{"formula": "TaTiSi2", "sg": "P2/m", "xc": "r²SCAN", "volume [Å^3/atom]": 15.3}
{"formula": "ZnAuNiY", "sg": "R3m", "case": "+1.5% biaxial strain in the (0001) plane", "xc": "r²SCAN", "volume [Å^3/atom]": 18.5}